Simulation summary

* RbUO3 (space group Pm-3m), temperature: 300: HSE06 (remark: without scattering by spins) largest eigenvalue of the κ_l tensor at 300 K (HSE06 + BTE) 5.88 W/(m K), Tr(κ_L)/3 of the isotope-pure crystal at 300 K from the phonon Boltzmann equation with HSE06 5.91 W/(m K), κ_L along a at 300 K (HSE06, BTE) 5.88 W/(m K), κ_L along b at 300 K (BTE, HSE06) 5.88 W/(m K), component of the lattice thermal conductivity tensor along c at 300 K (DFT-HSE06, BTE) 5.88 W/(m K)
* ScTeS (space group Cmcm), temperature: 300: HSE06 (remark: without scattering by electrons; metallic, and in good metals electrons carry most of the heat; the lattice part leaves out scattering by electrons, so may be too high) largest eigenvalue of the κ_l tensor at 300 K (HSE06 + BTE) 7.91 W/(m K), Tr(κ_L)/3 of the isotope-pure crystal at 300 K from the phonon Boltzmann equation with HSE06 5.85 W/(m K), κ_L along a at 300 K (HSE06, BTE) 7.03 W/(m K), κ_L along b at 300 K (BTE, HSE06) 2.32 W/(m K), component of the lattice thermal conductivity tensor along c at 300 K (DFT-HSE06, BTE) 7.91 W/(m K)
* Gd2ICl5 (space group Amm2), temperature: 300: HSE06+D3 (remark: without scattering by spins) largest eigenvalue of the κ_l tensor at 300 K (HSE06 + BTE) 3.30 W/(m K), Tr(κ_L)/3 of the isotope-pure crystal at 300 K from the phonon Boltzmann equation with HSE06 2.00 W/(m K), κ_L along a at 300 K (HSE06, BTE) 1.94 W/(m K), κ_L along b at 300 K (BTE, HSE06) 3.30 W/(m K), component of the lattice thermal conductivity tensor along c at 300 K (DFT-HSE06, BTE) 0.71 W/(m K)
* FeSi-type OsSi: HSE06 largest eigenvalue of the κ_l tensor at 300 K (HSE06 + BTE) 21.24 W/(m K)
* Zn2SnGeP4 (space group I-4), temperature: 300, grain: 2: HSE06 largest eigenvalue of the κ_l tensor at 300 K (HSE06 + BTE) 33.01 W/(m K), Tr(κ_L)/3 of the isotope-pure crystal at 300 K from the phonon Boltzmann equation with HSE06 35.76 W/(m K), 4ph share of the total scattering rate of heat-carrying phonons at 300 K (HSE06 phonon BTE) 9.4 %, κ-weighted median phonon MFP (HSE06, BTE, 300 K) 463.2 nm, κ_L along a at 300 K (HSE06, BTE) 33.00 W/(m K), κ_L along b at 300 K (BTE, HSE06) 33.00 W/(m K)
* BaMg3GeN4 (space group Cm): HSE06 largest eigenvalue of the κ_l tensor at 300 K (HSE06 + BTE) 10.28 W/(m K), relative increase in HSE06 κ_ph at T = 300 K with all elements monoisotopic 2.12 %
* Ba4ZrO6 (space group R-3c): HSE06 largest eigenvalue of the κ_l tensor at 300 K (HSE06 + BTE) 2.42 W/(m K)
* inverse spinel Mg2SnO4 (space group Imma), temperature: 300: HSE06 largest eigenvalue of the κ_l tensor at 300 K (HSE06 + BTE) 28.16 W/(m K), Tr(κ_L)/3 of the isotope-pure crystal at 300 K from the phonon Boltzmann equation with HSE06 23.65 W/(m K), 4ph share of the total scattering rate of heat-carrying phonons at 300 K (HSE06 phonon BTE) 2.6 %, κ-weighted median phonon MFP (HSE06, BTE, 300 K) 128.1 nm, κ_L along a at 300 K (HSE06, BTE) 20.51 W/(m K), κ_L along b at 300 K (BTE, HSE06) 28.16 W/(m K)
* Na2HfSi2O7 (space group P-1), temperature: 300: HSE06 largest eigenvalue of the κ_l tensor at 300 K (HSE06 + BTE) 2.44 W/(m K), Tr(κ_L)/3 of the isotope-pure crystal at 300 K from the phonon Boltzmann equation with HSE06 2.20 W/(m K), 4ph share of the total scattering rate of heat-carrying phonons at 300 K (HSE06 phonon BTE) 16.4 %, κ-weighted median phonon MFP (HSE06, BTE, 300 K) 12.9 nm, κ_L along a at 300 K (HSE06, BTE) 2.35 W/(m K), κ_L along b at 300 K (BTE, HSE06) 2.01 W/(m K)
* CaZr(AsO4)2 (space group I-4m2): HSE06 largest eigenvalue of the κ_l tensor at 300 K (HSE06 + BTE) 10.79 W/(m K), relative increase in HSE06 κ_ph at T = 300 K with all elements monoisotopic 0.5 %
* Na2CdSnS4 (space group I-4): HSE06 largest eigenvalue of the κ_l tensor at 300 K (HSE06 + BTE) 2.53 W/(m K), relative increase in HSE06 κ_ph at T = 300 K with all elements monoisotopic 0.5 %
* CuHgInTe3 (space group Cm), temperature: 300: HSE06 largest eigenvalue of the κ_l tensor at 300 K (HSE06 + BTE) 2.24 W/(m K), Tr(κ_L)/3 of the isotope-pure crystal at 300 K from the phonon Boltzmann equation with HSE06 1.96 W/(m K), 4ph share of the total scattering rate of heat-carrying phonons at 300 K (HSE06 phonon BTE) 20.2 %, κ-weighted median phonon MFP (HSE06, BTE, 300 K) 105.8 nm, κ_L along a at 300 K (HSE06, BTE) 1.83 W/(m K), κ_L along b at 300 K (BTE, HSE06) 2.24 W/(m K)